Computed values

Formula  Symmetry  Functional  Calculated band gap Eg [eV]
cubic CuS  Fm-3m  GGA-PBEsol  0.00